Simulation summary

Q: What does HSE06 give for MnNiGa [P63/mmc, no. 194]?
A: The density of states within about 0.2 eV of the Fermi level is 0.285 states/eV per atom, the spin polarisation near the Fermi level is -20.84 % and the largest spin moment on one atom is 4.188 μB.

Task: estimate the optB88-vdW result for VMo [Imma] (on the lattice of NbMo).
Answer: density of states within about 0.2 eV of the Fermi level 0.926 states/eV per atom and mean Fermi velocity 4.000 10⁵ m/s

Task: estimate the HSE06 result for LaAuZn3 [I4mm, no. 107] (at the lattice parameters of SrAuZn3).
Answer: density of states within about 0.2 eV of the Fermi level 0.550 states/eV per atom

Task: estimate the PBEsol result for CdO [Fm-3m].
Answer: density of states within about 0.2 eV of the Fermi level 0.250 states/eV per atom, mean Fermi velocity 2.271 10⁵ m/s and energy relative to the zinc blende structure -66.84 meV/atom

Task: estimate the HSE06 result for 4H-Cu [P63/mmc].
Answer: density of states within about 0.2 eV of the Fermi level 0.232 states/eV per atom and energy relative to the fcc structure 5.93 meV/atom

Task: estimate the r2SCAN+D3(BJ) result for 3R-NbS2 [R3m] (-1% biaxial strain in the (0001) plane).
Answer: density of states within about 0.2 eV of the Fermi level 0.882 states/eV per atom, mean Fermi velocity 2.294 10⁵ m/s, energy relative to the unstrained cell 3.118 meV/atom and mean in-plane stress, positive in tension -2.668 GPa

Q: What does optB86b-vdW give for La2PtMgN [P4/mmm, no. 123]?
A: The density of states within about 0.2 eV of the Fermi level is 0.519 states/eV per atom.

Task: estimate the HSE06+D3(BJ) result for Hf2TiSe4Te2 [P3m1, no. 156] (shear strain of +4.5% between the [11-20] and [0001] directions).
Answer: density of states within about 0.2 eV of the Fermi level 0.161 states/eV per atom, energy relative to the unstrained cell 3.203 meV/atom and shear stress 0.945 GPa